[rev-vdW-DF2//r2SCAN+rVV10] initially clean amorphous HfO₂ after adsorption of 7.5 HBr/nm², removal of one surface atom as HfBr4(g), 1.20 nm² supercell (remark: not checked against measurements; a rebuilt layer, which a real surface needn't reach; an upper bound; one patch of a glass that a learned potential made): energy required for removal at the least strongly held site found, any ligands being taken from the surface = 1.85 eV
[r2SCAN meta-GGA] amorphous form of InGaZnO₄, O atom (bonded to 2 Ga and 1 Zn; 3.94 Å from the defect) at an O vacancy holding two H (charge +2; as one H on metal and a hydroxyl; the missing O was bonded to 3 In and 1 Zn; nearest metals In at 1.8 Å, Zn at 2.0 Å, In at 2.4 Å, In at 2.6 Å and Ga at 3.5 Å) (remark: not checked against measurements; a learned potential made the glass; includes a lasting rearrangement of the glass; without the cell's charged background, about 0.2 eV higher per unit of positive charge; with the core hole its sign may differ): initial-state O 1s core-level shift (CLS) from the mean O binding energy in the defect-free film = -0.10 eV, initial-state ΔBE(O 1s) vs. the same atom without the defect = -0.06 eV
[rev-vdW-DF2//r2SCAN+rVV10] F-terminated α-cristobalite SiO₂(101) (4.9 F nm⁻²), etch step (*O)2SiF2 + ClF3(g) → (*O)SiF3 + *OClF2 (ClF3 breaking the Si-O back bond; once the site has reacted with 1 HF), cell area 1.63 nm² (remark: r2SCAN+rVV10 missed its lab check on barriers; a lower path may exist): activation energy from the adsorbed state = 0.77 eV, barrier height relative to the separated reactants = 0.51 eV, overall activation barrier ΔE‡ (largest uphill difference between any state and a subsequent one) = 0.77 eV
[rev-vdW-DF2//r2SCAN+rVV10] bare Ru(0001) slab, H2 adsorbed on a full inhibitor layer of ethanethiol (bound by EtSH → C2H5S* + ½ H2; 6.3 per nm²), surface cell area 1.57 nm² (remark: r2SCAN+rVV10 missed its lab check on layers' densities and losses): E_ads of the molecule (negative = bound) = -0.05 eV